Calculated properties

Calculations on a free-standing (101) film of 6 cation layers cut from anatase (I41/amd) TiO2 (2×1 cell, bare, doped with 1 Ge for Ti per 39 Å² cell, dopants in the second cation layer) with LDA on r2SCAN+rVV10 geometries (remark: the same calculation in r2SCAN+rVV10 missed its lab check) yield a segregation energy from the film's middle (negative if favorable) of -0.029 eV per Ge.
Calculations on the band of the antisymmetric Hf-Cl stretch of Cl bonded to Hf (one mode per cell) at the reacting site after the step HfCl4 → HfCl3* + Cl* on InAs(110), clean surface (1.6 nm² cell) with r2SCAN+rVV10 (remark: noisy force constants; the product may have lower forms) yield a Cartesian force constant between the bond's two atoms (along the bond) of 13.5 eV/Å².
Calculations on an intermediate of the gas-phase ligand exchange Ti(CH3)Br3 + Al(CH3)3 → Ti(CH3)2Br2 + Al(CH3)2Br (singlet, with both the old and the new bonds) with PBE0-D3(BJ)//ωB97X-D3(BJ) (remark: not checked against measurements) yield an enthalpy at 298 K relative to the separated reactants of -32.4 kJ/mol.
With r²SCAN, we obtain for Al substituting for Si at the (101) twin boundary in MnP-type NiSi (0.99 solute atoms per nm²) (remark: a lower structure may exist) a shortest Al-Ni distance of 2.39 Å, a shortest Al-Si distance of 2.71 Å, a Bader charge of the Al solute of 1.95 e and an expansion normal to the boundary, relative to the clean one of 0.01 Å.
With r²SCAN, we obtain for an O atom (bonded to 3 In; 2.63 Å from the defect) at an O vacancy holding one H (charge -1; as H on metal; the missing O was bonded to 1 In, 1 Ga and 1 Zn; nearest metals Ga at 1.5 Å, In at 1.8 Å, Zn at 2.1 Å, In at 3.6 Å and In at 3.6 Å) in a-In–Ga–Zn–O with cation ratio In:Ga:Zn = 2:1:1 (remark: not checked against measurements; a learned potential made the glass; it may ionize in a larger cell; metals trap two of the electrons, and in HSE06 such forms are almost never as stable as charge +1; without the cell's charged background, about 0.2 eV higher per unit of positive charge; with the core hole its sign may differ) an initial-state O 1s binding-energy shift (relative to its element's mean in the defect-free film) of -0.44 eV and an initial-state O 1s binding-energy shift (relative to the same atom without the defect) of -0.24 eV.
Calculations on the band of the Si-O stretch of O bonded to Al and Si (mixed with the Al-O stretch of O bonded to Al and Si; one mode per cell) at the reacting site after the step O-SiMe3* + AlCl3 → O-AlCl2* + SiMe3Cl (earlier: SiMe3(NMe2) binds at O-H and loses NMe2 as HNMe2) on low-cristobalite SiO2(101) (single-silanol coverage: 4.9 nm⁻²) (1.6 nm² cell) with GGA-PBEsol (remark: the product may have lower forms) yield a mean length of the stretching bonds of 1.603 Å.
Calculations on the dication [ScCl(H2O)5]²⁺ in water (octahedral, singlet) with B3LYP-D4/C-PCM with no outer waters yield a highest harmonic wavenumber of 3832 cm-1.
Calculations on Be-doped ZnO (P63mc, 1.39% of Zn sites substituted, 5.9×10²⁰ cm⁻³) (periodic array of neutral dopants, at the undoped r2SCAN lattice, no spin-orbit coupling) with r²SCAN (remark: not checked against measurements) yield a number of free carriers per dopant in the host's bands of 0.00.
With TASK, we obtain for V_Al near the interface of coherently strained Al0.5Ga0.5N on GaN(0001) (3.5 Å into the Al0.5Ga0.5N from interface 2, the N face, (000-1), of GaN against Al0.5Ga0.5N, at a site bonded to 4 N) (remark: one site in one model; one charge is only metastable; the defect moves or rebonds away from this site; not converged with the cell's size; the same calculation in HSE06 missed its lab check) a transition level above valence band of GaN (+4/+3) of -0.67 eV and a transition level above valence band of GaN (+3/0) of -0.04 eV.
With r2SCAN on r2SCAN+rVV10 geometries, we obtain for an N atom (in C8H26N4Zr; bonded to H, 2 C and Zr; donating an H bond to O; one of 2 alike) of reacted Zr(NMe2)4 (turned into C8H26N4Zr (with H2 from the slab, on O)) on hydroxylated anatase TiO2 (001) facet with 4.7 singly coordinated OH groups per nm² (coverage 0.78 per nm²) (remark: the real surface's full reconstruction is left out; other products may be lower) a Bader charge of N (ground state) of -1.23 e, a Bader charge of N (with the core hole, counting its charge) of -1.23 e, an adsorbate's gain of Bader electrons with the core hole (which overstates the charge transfer) of 0.12 and a range of the initial-state N 1s shifts over the like atoms (highest less lowest) of 0.28 eV.
With r²SCAN, we obtain for vacancy-mediated calcium diffusion in Pd2Si (dipalladium silicide) (space group P-62m, No. 189) (on Pd's site, paired with a vacancy of Pd) (remark: this method missed its lab check) an activation energy of diffusion at a fixed vacancy concentration of 0.78 eV.
Calculations on an In atom (bonded to 5 O; 3.69 Å from the defect) at an O vacancy holding two H (charge 0; as two H on metals; the missing O was bonded to 4 In; nearest metals In at 1.9 Å, In at 2.1 Å, In at 2.4 Å, In at 2.6 Å and In at 3.4 Å) in indium zinc oxide (amorphous, 2 In per 1 Zn) with LAK on r2SCAN geometries (remark: such values missed their lab check, which had only other elements; a learned potential made the glass) yield a quadrupole coupling C_Q of ¹¹⁵In of -193 MHz.